Computed values

Sc3IrAg2 (space group Cmmm); DFT (r2SCAN); real part of the relative permittivity at 633 nm -3.6; imaginary part of the relative permittivity at 633 nm 9.1
orthorhombic TiTaW4 (space group Cmmm); DFT (r2SCAN); real part of the relative permittivity at 633 nm 0.02; imaginary part of the relative permittivity at 633 nm 25